Computed values

Task: estimate the rev-vdW-DF2 result for CoI adsorbed on Co/Si-terminated CoSi(100).
Answer: shortest adsorbate-to-substrate Co–Si bond distance 2.18 angstrom, shortest Co-Co bond length at the adsorbate/surface interface 2.48 angstrom, shortest adsorbate-to-substrate I–Co bond distance 2.60 angstrom and internal Co-I bond length of the adsorbate 2.52 angstrom

Q: What does rev-vdW-DF2 give for CoF on Si-terminated CoSi2(111) (remark: some starts fell apart, so it may be short-lived)?
A: The shortest adsorbate-to-substrate Co–Si bond distance is 2.36 angstrom, the shortest Co-Co bond length at the adsorbate/surface interface is 2.63 angstrom and the internal Co-F bond length of the adsorbate is 1.77 angstrom.